DFT results

| compound | case | functional | remark | result |
|---|---|---|---|---|
| amorphous SiO2 of low density | one Kr atom | PBE0-D3(BJ) on r²SCAN+rVV10 geometries | not checked against measurements; the glass is a bond-switching model | median permeation activation energy EP (5 cells, maximum along the most favorable pathway through the glass, measured from the free gas) 0.14 eV; energy barrier for diffusion along the easiest path through the glass (highest point minus lowest-energy site, median of 5 supercells) 0.47 eV |
| amorphous porous organosilicate (SiCOH) with a 2:3 molar ratio of methyl groups to silicon (Si27C18O45H54 structural model) | one H2 molecule, at one cell's bottleneck, centred 2.85 Å from the nearest atom of the undisturbed glass, closest contact H to H 2.73 Å | r²SCAN on r²SCAN+rVV10 geometries | not checked against measurements; the glass is a bond-switching model; the gas only turns or shifts at the saddle; a lower path may be missing; the top is approximate, as no saddle converged | permeation barrier (highest point on the lowest-barrier path through the glass, relative to the free gas) 0.00 eV; diffusion activation energy ED (maximum along the most favourable pathway through the glass, measured from the most stable site) 0.04 eV |